- ZnScTe in R3̄m: r2SCAN+rVV10 layer work function 4.38 eV, layer thickness between outermost nuclei 6.03 Å, layer strain when freed 0.0 %, layer spacing in the crystal 9.41 Å, shortest contact between layers 4.20 Å